Computed values

As1 In4 N1 Sb2 [R3m]; r²SCAN; electronic density of states near the Fermi level (within about 0.2 eV): 0.176 states/eV per atom
ordered Ca0.5Sr0.5ZrO3 [Pmm2]; PBE; G_VRH: 47.07 GPa; VRH Young's modulus: 124.5 GPa; polycrystalline Poisson's ratio ν (Hill average): 0.322; longitudinal wave velocity of the polycrystalline aggregate: 6.233 km/s; shear sound speed (polycrystalline): 3.191 km/s
MgCdGaAl3O8 [R3m]; PBE (remark: doubtful: it includes the strain energy of another functional's geometry); formation energy from the elements: -2.57 eV atom⁻¹
TiWO5 [I4mm]; PBE (remark: doubtful); average electron effective mass: 0.37 m_0
InAlN2 [P3m1]; WC (remark: doubtful: it includes the strain energy of another functional's geometry); formation energy from the elements: -0.61 eV atom⁻¹
Br3 Cu1 P1 Rb4 [P-6m2]; PBE; average volume per atom: 42.3 Å³/atom
Cd3 Cu2 O8 Sn3 [C2]; SevenNet-0+D3(BJ) (machine-learned potential) (remark: doubtful: it relaxed to a cell whose proportions differ from the given one's by over 8%); formation energy from the elements: -1.01 eV atom⁻¹
beta-Ge3N4, under uniaxial strain of +1% in the [0001] direction; PBE; average volume per atom: 12.8 Å³/atom
B2 N1 P1 [R3m]; PBEsol; a: 2.893 angstrom; unit-cell parameter c: 14.41 angstrom; ρ: 3.175 g/cm^3; average nearest-neighbour interatomic distance: 1.684 angstrom; minimum first-shell coordination distance d_min of B: 1.575 angstrom; maximum first-shell B–neighbour separation r_max: 1.960 angstrom
ordered Ge0.75Si0.25O2 [P2/m]; PBE; a: 4.417 angstrom; lattice parameter b: 2.854 angstrom; unit-cell parameter c: 8.859 angstrom; ρ: 5.560 g/cm^3; average nearest-neighbour interatomic distance: 1.854 angstrom
ZnGeCSe [I212121], +4.5% biaxial strain in the (100) plane, other dimensions held; PBEsol; average nearest-neighbour interatomic distance: 2.160 angstrom; minimum first-shell coordination distance d_min of Ge: 2.008 angstrom; maximum first-shell Ge–neighbour separation r_max: 2.008 angstrom
Mg4ZrSnO8 [P2/m]; PBEsol; bulk elastic modulus: 141 GPa
Ag1 Al2 Ni1 [R3m], (0001) plane strained biaxially by +1.5%; EAM (force field) (remark: doubtful: it relaxed to a cell whose proportions differ from the given one's by over 8%); elastic strain energy: 3.805 meV per atom; ⟨σ_∥⟩ (tension positive): 2.530 GPa
Hf1 S1 Se1, 2D sheet; r²SCAN (remark: doubtful); valence band maximum below the vacuum level: 5.96 eV
W2Mo2Se3STe4, sheet, +1% biaxial strain in its plane; r²SCAN; orientationally averaged effective hole mass (harmonic average): 5.049 m_0; elastic strain energy: 2.491 meV per atom; mean in-plane stress (σ_xx + σ_yy)/2 (negative in compression): 1.247 N/m
ordered PbZr0.5Ti0.5O3 [P4mm], under uniaxial strain of +1.5% in the [100] direction; PET-OMAD-S+D3(BJ) (machine-learned potential); average volume per atom: 13.1 Å³/atom